First-principles data

vacancy-compensated Sr-doped HfO₂ (monoclinic, P21/c) with 3.12% Sr on cation sites and 1.56% vacancies on O sites, in-plane lattice fixed to the polar phase's (001) plane at -3% biaxial strain, most stable orientation of this phase, one Hf₃₁SrO₆₃ special quasirandom structure
functional: DFT (LDA)
remark: not checked against measurements
minimum pseudocubic lattice parameter: 4.833 Å
length of the middle pseudocubic axis: 5.037 Å
longest pseudocubic lattice constant: 5.347 Å

oxygen-deficient HfO₂ in the antipolar Pbca phase, with 3.12% of oxygen sites empty and no charge compensation, constrained to polar-phase (001) (ε_biaxial = 0%), own most stable orientation, Hf₃₂O₆₂ per cell
functional: DFT (r2SCAN)
remark: not checked against measurements
minimum pseudocubic lattice parameter: 5.004 Å
length of the middle pseudocubic axis: 5.028 Å
longest pseudocubic lattice constant: 5.245 Å

vacancy-compensated Ca-doped Pca2₁ HfO₂, Ca on 3.12% of cation sites and vacancies on 1.56% of O sites, in-plane lattice fixed to the polar phase's (001) plane at 0% biaxial strain, most stable orientation of this phase, one Hf₃₁CaO₆₃ special quasirandom structure
functional: r2SCAN+rVV10
remark: not checked against measurements
minimum pseudocubic lattice parameter: 5.021 Å
length of the middle pseudocubic axis: 5.063 Å
longest pseudocubic lattice constant: 5.235 Å

gadolinium and scandium co-doped monoclinic ZrO₂ (P21/c) on 6.25% and 6.25% of cation sites respectively, with 3.12% of O sites vacant for charge compensation, cell and ions relaxed to zero stress, single Zr₂₈Gd₂Sc₂O₆₂ SQS cell
functional: DFT (LDA)
remark: not checked against measurements
minimum pseudocubic lattice parameter: 5.127 Å
length of the middle pseudocubic axis: 5.164 Å
longest pseudocubic lattice constant: 5.265 Å

tetragonal (P42/nmc) Hf0.5Zr0.5O2 with Sc on 3.12% of the cation sites and P on 3.12% of the cation sites, stress-free, one quasi-random Hf15Zr15ScPO64 cell
functional: hybrid DFT (HSE06)
remark: not checked against measurements
minimum pseudocubic lattice parameter: 5.065 Å
length of the middle pseudocubic axis: 5.066 Å
longest pseudocubic lattice constant: 5.184 Å

tetragonal (P42/nmc) ZrO₂:Gd with Gd at a cation-site fraction of 6.25% and compensating V_O at an O-site fraction of 1.56%, in-plane lattice fixed to the polar phase's (111) plane at 0% biaxial strain, most stable orientation of this phase, one Zr₃₀Gd₂O₆₃ special quasirandom structure
functional: DFT-PBEsol
remark: not checked against measurements
minimum pseudocubic lattice parameter: 5.087 Å
length of the middle pseudocubic axis: 5.100 Å
longest pseudocubic lattice constant: 5.186 Å

antipolar Pbca phase of Hf₀.₅Zr₀.₅O₂ with Y substituted on 6.25% of the cation sites and 1.56% of the O sites vacant for charge compensation, in-plane lattice fixed to the polar phase's (001) plane at -3% biaxial strain, most stable orientation of this phase, one Hf₁₅Zr₁₅Y₂O₆₃ special quasirandom structure
functional: r2SCAN+rVV10
remark: not checked against measurements
minimum pseudocubic lattice parameter: 4.903 Å
length of the middle pseudocubic axis: 5.104 Å
longest pseudocubic lattice constant: 5.302 Å

vacancy-compensated Sc-doped Pca2₁ Hf₀.₅Zr₀.₅O₂, Sc on 6.25% of cation sites and vacancies on 1.56% of O sites, in-plane lattice fixed to the polar phase's (111) plane at -2% biaxial strain, most stable orientation of this phase, one Hf₁₅Zr₁₅Sc₂O₆₃ special quasirandom structure
functional: DFT (LDA)
remark: not checked against measurements
minimum pseudocubic lattice parameter: 4.966 Å
length of the middle pseudocubic axis: 4.996 Å
longest pseudocubic lattice constant: 5.139 Å